Compound & Symmetry & Method & Remark & Result \\
\hline
Bi2 Mg1 Pt2 Ti1 & No. 122 & r2SCAN meta-GGA & - & solar-weighted absorptance of an optically thick sample 50 %; fraction of daylight transmitted by a 10-nm-thick film 20 %; width of the energy range where the principal components of Re ε differ in sign 0.00 eV; absorptive part ε$_2$ of the interband dielectric function averaged from 800 to 2500 nm 17 \\
Ba2 I1 K1 O6 & No. 148 & r2SCAN meta-GGA & - & splitting of the top two valence bands 0.08 eV \\
P2 S2 Ti7 & No. 44 & r2SCAN meta-GGA & - & Ti–S nearest-neighbor distance 2.39 Å; Ti–P nearest-neighbor distance 2.45 Å \\
C13H13NO3 & P21 & r2SCAN+rVV10 & - & splitting of the top two valence bands 0.00 eV \\
Cl2 Nb1 O1 & No. 12 & r2SCAN+rVV10 & - & average electron effective mass 0.94 m0 \\
Ag3 Au1 La4 & No. 6 & r2SCAN meta-GGA & - & shear modulus 15.6 GPa; elastic modulus (E) 42.9 GPa; negative ratio of transverse to axial strain 0.37; density 7.87 g/cm^3; bulk modulus (K) 56.6 GPa; universal elastic anisotropy (A$_U$) 0.45 \\
TlYCo2Cl8 & R-3 & r2SCAN+U+rVV10 & - & energy above the ground-state hull 78 meV per atom; density 3.71 g/cm^3; formation energy with SOC -1.520 eV atom⁻¹ \\
Ir3 Zn7 & No. 12 & r2SCAN meta-GGA & - & DOS at the Fermi level 0.26 per eV per atom \\
Cd1 Mg3 O4 & No. 31 & r2SCAN meta-GGA & - & average QTAIM atomic volume of Mg 5.1 Å3; average QTAIM atomic volume of Cd 17.0 Å3; average QTAIM atomic volume of O 17.5 Å3 \\
Pt2 Rh1 Ru1 & No. 99 & r2SCAN meta-GGA & - & real part of the relative permittivity at 633 nm -30; imaginary part of the relative permittivity at 633 nm 30 \\
Pd1 Pt2 Rh1 & No. 123 & r2SCAN meta-GGA & - & magnetization 0.42 T; spin polarization ratio at the Fermi level 11 % \\
Cl5 Mn1 Sr1 & No. 15 & r2SCAN+U+rVV10 & - & net spin moment 0.00 μB per atom \\
Cd1 Er1 Np1 O6 & No. 102 & HSE06 hybrid DFT & 4f levels left out & computed electronic band gap 2.93 eV \\
Ba4 Cu2 Hg1 O10 Tl2 & No. 139 & r2SCAN+U & - & average QTAIM atomic volume of Tl 19.3 Å3; average QTAIM atomic volume of Ba 23.3 Å3; average QTAIM atomic volume of Cu 10.0 Å3; average QTAIM atomic volume of Hg 31.9 Å3; average QTAIM atomic volume of O 14.0 Å3 \\
Ba1 Bi2 Pd2 & No. 129 & r2SCAN+rVV10 & - & ε″ (interband, 3 eV) 9.3; ε″ (interband, 5 eV) 7.0 \\
Zr2NiRh & P21/m & r2SCAN meta-GGA & - & lightness (L*) 79; a* 0.00; color parameter b* 6; chroma C* 6 \\
Cm$_2$SeF$_4$ & No. 166 & r2SCAN meta-GGA & - & total magnetization 0.00 μB per formula unit \\
Pd2 Ta1 Te3 & No. 11 & r2SCAN+rVV10 & - & partial DOS of Pd 4d states at E$_F$ per eV and Pd atom 0.28; partial DOS of Ta 5d states at E$_F$ per eV and Ta atom 0.38; partial DOS of Te 5s states at E$_F$ per eV and Te atom 0.007; partial DOS of Te 5p states at E$_F$ per eV and Te atom 0.36 \\
CaPt4Ga2Al & R-3m & r2SCAN meta-GGA & - & free-carrier plasma frequency 5.69 eV; root-mean-square Fermi velocity 7.72 ×10⁵ m/s; ρλ 12.7 ×10⁻¹⁶ Ω m²; minimum plasma frequency 4.40 eV; largest intraband plasma frequency 6.24 eV; ρλ product along the best axis 10.8 ×10⁻¹⁶ Ω m² \\
LaMn2SiC & Cmcm & r2SCAN meta-GGA & - & lanthanum electric field gradient (V$_{zz}$) -7.15 ×10²¹ V/m²; La quadrupolar asymmetry parameter η$_Q$ 0.09; abs(C$_Q$) for La 35.6 MHz; position of the highest-frequency peak in the lanthanum NQR spectrum 7.62 MHz; manganese electric field gradient (V$_{zz}$) 3.68 ×10²¹ V/m²; Mn quadrupolar asymmetry parameter η$_Q$ 0.52 \\
Co3 Fe4 & No. 166 & r2SCAN meta-GGA & - & average partial charge on iron by Bader partitioning 0.10 e; average partial charge on cobalt by Bader partitioning -0.13 e \\
BaMg3Ga2 & C2/m & r2SCAN meta-GGA & - & unscreened Drude plasma energy 3.42 eV; lowest of the three principal unscreened plasma energies 2.41 eV; lowest plasmon excitation energy 10.95 eV; Q$_{LSP}$ (−ε′/ε″) at 633 nm 0.09; solar-weighted absorptance of an optically thick sample 40 %; fraction of daylight transmitted by a 10-nm-thick film 22 % \\
Mg2 Mn1 Rh3 & No. 65 & r2SCAN meta-GGA & - & average QTAIM atomic volume of Mg 5.1 Å3; average QTAIM atomic volume of Mn 10.8 Å3; average QTAIM atomic volume of Rh 21.8 Å3 \\
Bi1 P1 & No. 12 & r2SCAN+rVV10 & - & elastic stiffness C11 61.3 GPa; elastic stiffness C12 15.4 GPa; elastic stiffness C13 13.9 GPa; elastic stiffness C22 162 GPa; elastic stiffness C23 0.6 GPa; elastic stiffness C33 73.9 GPa \\